DFT results

Task: estimate the HSE result for Ti2Ni (101) [I4/mcm] (13.2 Å film).
Answer: density of states within about 0.2 eV of the Fermi level 0.785 states/eV per atom

Task: estimate the BLYP result for HfTi2C (100) [Cmmm] (6.9 Å film).
Answer: density of states within about 0.2 eV of the Fermi level 1.110 states/eV per atom

Q: What does TM give for the (111) surface of Ni3Sb [Pm-3m] (6.4 Å film) (remark: doubtful: the average over energy may be far from the value at the Fermi level itself, and can even change the other way)?
A: The density of states within about 0.2 eV of the Fermi level is 0.818 states/eV per atom.

Task: estimate the HISS result for ordered Nb2CSi0.5Ge0.5 (11-20) [P-6m2] (6.4 Å film) (remark: doubtful).
Answer: density of states within about 0.2 eV of the Fermi level 0.395 states/eV per atom

Task: estimate the GGA-PBEsol result for Hf3Rh2PdAl3 (10-10) [P-62m] (12.3 Å film).
Answer: density of states within about 0.2 eV of the Fermi level 0.727 states/eV per atom

Q: What does GGA-PBEsol give for Ti6CoCu [I4/mmm]?
A: The density of states within about 0.2 eV of the Fermi level is 0.970 states/eV per atom, the shear modulus (Hill average) is 57.78 GPa, the Young's modulus (Hill average) is 152.2 GPa, the elastic constant C11 is 206.9 GPa, the elastic constant C12 is 101.4 GPa and the elastic constant C13 is 116.2 GPa.

Q: What does vdW-DF-cx give for HfN (10-10) [P6_3/mmc] (10.8 Å film)?
A: The density of states within about 0.2 eV of the Fermi level is 0.366 states/eV per atom.

Q: What does GGA-PBEsol give for the (11-20) surface of Ti3CoS6 [R-3] (5.7 Å film)?
A: The density of states within about 0.2 eV of the Fermi level is 0.565 states/eV per atom.

Q: What does GGA-PBEsol give for Ti2MoC3 (001) [Pnma] (13.7 Å film)?
A: The density of states within about 0.2 eV of the Fermi level is 0.372 states/eV per atom.

Q: What does WC give for Ba2NiGe (11-20) [R3m] (8.5 Å film)?
A: The density of states within about 0.2 eV of the Fermi level is 0.888 states/eV per atom.

Task: estimate the r2SCAN+D3(BJ) result for a two-dimensional crystal of Cu2VS4 [P-42m] (1 layer).
Answer: density of states within about 0.2 eV of the Fermi level 0.952 states/eV per atom

Task: estimate the HSE result for BaLaAl2Ge2 [P-3m1].
Answer: density of states within about 0.2 eV of the Fermi level 0.338 states/eV per atom